First-principles data

compound  system  theory  remark  result
the gas-phase reaction Hf(N(CH3)2)3Cp + SiH3OH → Hf(N(CH3)2)3(OSiH3) + CpH  second reactant: a molecular model of a lone silanol, in its smallest model; surface modeled: silica  r2SCAN-D4//ωB97X-D3(BJ)  not checked against measurements  reaction enthalpy at 298 K -20.7 kJ/mol
gas-phase reaction ZrCl3(NHiPr) → ZrHCl3 + HN=CMe2  -  PBE0-D3(BJ)  not checked against measurements  reaction enthalpy at 298 K 222.8 kJ/mol; reaction entropy at 298 K and 1 bar 174 J/(mol K)
the gas-phase reaction BMe2(NiPr2) → BHMe2 + iPrN=CMe2  -  PBE0-D3(BJ)  not checked against measurements  reaction enthalpy at 298 K 193.1 kJ/mol; reaction entropy at 298 K and 1 bar 212 J/(mol K)
gas-phase reaction Al(C2H5)2(dmap) → AlH(C2H5)(dmap) + C2H4  dmap: 1-dimethylamino-2-propoxide  optB88-vdW//PBE0-D3(BJ)  the same calculation in ωB97M-V missed its lab check  reaction enthalpy at 298 K 109.1 kJ/mol
the gas-phase reaction Al(N(CH3)2)2(CH3O) → Al(N(CH3)2)2 + CH3O  -  optB88-vdW//PBE0-D3(BJ)  not checked against measurements  reaction enthalpy at 298 K 449.3 kJ/mol
gas-phase reaction Al(CH3CH(CH3)O)(N(CH3)2)2 → AlH(CH3CH(CH3)O)(N(CH3)2) + CH3NCH2  -  r2SCAN-D4//PBE0-D3(BJ)  not checked against measurements  reaction enthalpy at 298 K 168.4 kJ/mol
gas-phase reaction AlH3 → AlH + H2  -  ωB97M-V//PBE0-D3(BJ)  not checked against measurements  reaction enthalpy at 298 K 120.3 kJ/mol; Gibbs energy of reaction at 298 K and 1 bar 87 kJ/mol; Gibbs energy of reaction at 500 K and 1 bar 64 kJ/mol; Gibbs energy of reaction at 700 K and 1 bar 41 kJ/mol
the gas-phase reaction Sc(Me-amd)3 → Sc(Me-amd)2(CH3) + CH3NCNCH3  Me-amd: N,N'-dimethylacetamidinate  r2SCAN-D4//PBE0-D3(BJ)  not checked against measurements  reaction enthalpy at 298 K 265.6 kJ/mol
gas-phase reaction Al(CH3O)Cl2 → Al(HCHO)Cl + HCl  -  r2SCAN-D4//PBE0-D3(BJ)  not checked against measurements  reaction enthalpy at 298 K 376.7 kJ/mol
gas-phase reaction Hf(MeCp)2(CH3)2 + SiH3OH → Hf(OSiH3)(MeCp)2(CH3) + CH4  second reactant: a molecular model of a lone silanol, in its smallest model; surface modeled: silica  r2SCAN-D4//ωB97X-D3(BJ)  not checked against measurements  reaction enthalpy at 298 K -199.8 kJ/mol
gas-phase protolysis Cu(Me-amd) + CH3OH → Cu(CH3O) + HMe-amd  HMe-amd: N,N'-dimethylacetamidine, Me-amd: N,N'-dimethylacetamidinate  CCSD(T)//ωB97X-D3(BJ)  the same calculation in ωB97M-V missed its lab check on transition metals' reaction enthalpies  reaction enthalpy at 298 K 65.7 kJ/mol
gas-phase reaction WO2Br → WOBr + O  -  r2SCAN-D4//PBE0-D3(BJ)  not checked against measurements  reaction enthalpy at 298 K 700.9 kJ/mol